Calculated properties

According to r2SCAN+rVV10, GeAs₂Te₄ (space group R3̄m, #166) (-2% [112̄0] uniaxial strain) has a calculated energy gap of 0.18 eV.

According to PBEsol+DMFT, Mn₆CAs₂ (space group P3̄1m, #162) (P = 10 GPa) has a largest long-lived d-shell local moment in the paramagnetic state of 0.555 μ_B, a largest instantaneous d-shell moment m_inst of 2.054 μ_B and a quasiparticle mass renormalisation of 1.643.

According to HSE, Mn₃Hg₃S₄Te₂ (space group P3m1, #156) has a magnetic moment of 1.25 Bohr magnetons per atom.

According to PBE0, C18H10F3NO6S4 (space group P-1) (at 2 GPa) has a calculated energy gap of 2.40 eV.

According to r²SCAN, Pb₂I₃Br (space group P3̄m1, #164) (at the lattice parameters of Ba₂I₃Br) (remark: doubtful: two programs disagree under PBEsol) has an effective mass of electrons of 0.64 m_0.

At the r²SCAN level, Ga₅N₃As₂ (space group I4/mmm, #139) shows a cell volume per atom of 14.1 Å3/atom.

At the r²SCAN level, copper aluminum ditelluride (CuAlTe₂) (space group P4₂/m, #84) shows a theoretical density of 4.425 g/cm^3, a mean nearest-neighbor separation of 2.496 Å, an a of 6.279 Å, a lattice parameter c of 6.580 Å and an average nearest-neighbor distance at the 3-coordinate Te site of 2.584 Å. Experiment gives CuAlTe2 (chalcopyrite, I-42d) a density of 5.5 g/cm³.

At the HSE12 level, Al₅AsSb₄ (space group I4̄, #82) shows a calculated Eg^dir of 2.476 eV.

According to r2SCAN+D4, C₄H₁₂Al₂B₁₂Cl₁₂ (space group P2₁/c, #14) (P = 1 GPa) has a calculated Eg^dir of 3.499 eV.

According to BEEF-vdW, Mn₂Ge (space group P6₃/mmc, #194) (FM state) has a DOS within ~0.4 eV of EF of 0.909 states/eV per atom, a spin polarization around the Fermi energy of -16.74 % and a maximum spin magnetic moment on a single atom of 2.587 μ_B.

At the GAM level, Cu₂TiN₂ (space group P3̄m1, #164) shows a cell volume per atom of 10.9 Å3/atom.

At the PBE0-1/3 level, C₃H₆O (space group P2₁/c, #14) (P = 3 GPa) shows a calculated Eg^dir of 6.903 eV.

At the PET-OMAD-S (machine-learned potential) level, NbCu₃ (space group Fm3̄m, #225) shows an isotropic shear modulus μ (Hill approximation) of 41.52 GPa, a VRH-averaged elastic modulus E of 114.9 GPa, an elastic constant C11 of 182.5 GPa, an elastic constant C12 of 156.5 GPa, an elastic constant C44 of 85.66 GPa and a Poisson's ratio (Voigt–Reuss–Hill average) of 0.384.

At the r2SCANh level, Na2TaVS4 (space group P-62m) shows a calculated energy gap of 0.83 eV.

At the r2SCAN+D3(BJ) level, VTe₃ (space group Cmcm, #63) shows a DOS within ~0.2 eV of EF of 0.448 states/eV per atom.

At the HSE level, NbAuAl (space group P63/mmc) shows a bulk modulus B0 of 172 GPa.